At the r2SCAN meta-GGA level, BaPd2P2 (space group P4/mmm) shows a compression modulus of 66 GPa.